Simulation summary

DFT (PBEsol) run on CdGeN2 (I-42d), Ag substituting for Cd, 6.25% Ag finished: calculated widest gap near the Fermi level = 0.323 eV, calculated gap between filled and empty levels = 0.219 eV
DD-PBE0 run on orthorhombic Sr3Sn2O7 (Cmcm), rubidium-for-strontium substitution (5-fold site), 1 in 6 (remark: doubtful: the moment doesn't fit the electron count, so bands are partly filled on this k-mesh) finished: calculated widest gap near the Fermi level = 3.789 eV, calculated gap between filled and empty levels = 0.000 eV, net spin moment of the cell = 0.750 μB, largest spin moment on one atom = 0.118 μB
hybrid DFT (HSE06) run on trigonal KNiIrCl6 (P312), neutral missing chlorine atom, 27-atom cell (remark: doubtful) finished: calculated widest gap near the Fermi level = 1.780 eV, calculated gap between filled and empty levels = 1.780 eV, net spin moment of the cell = 5 μB, largest spin moment on one atom = 1.648 μB
r²SCAN-L run on Ba3SiO5 (I4/mcm), Au substituting for Si, 1 in 4 finished: calculated widest gap near the Fermi level = 1.849 eV, calculated gap between filled and empty levels = 0.000 eV
DFT (PBEsol) run on tetragonal BeCdSe2 (P-4m2) finished: calculated widest gap near the Fermi level = 1.483 eV, calculated gap between filled and empty levels = 1.483 eV
revM06 run on wurtzite zinc sulfide, rhenium-for-zinc substitution, 1 in 24 (remark: doubtful) finished: calculated widest gap near the Fermi level = 2.719 eV [lab value: undoped ZnS (2H, P63mc): band gap 3.91 eV (2 K, gap at Gamma)]
DFT (LDA) run on trigonal ZrSn3S5Se3 (P3m1), neutral missing sulfur atom (site 4 of 5), 36-atom cell finished: calculated widest gap near the Fermi level = 0.625 eV, calculated gap between filled and empty levels = 0.625 eV
hybrid DFT (HSE06) run on monoclinic In3Ga2P5 (Cm), aluminum-for-indium substitution (site 1 of 3), 1 in 9 finished: calculated widest gap near the Fermi level = 1.933 eV, calculated gap between filled and empty levels = 1.933 eV